Within r²SCAN, the (110) surface of WP2 (C2/m) (8.7 Å film) is found to have an E_surf of 1.38 J/m².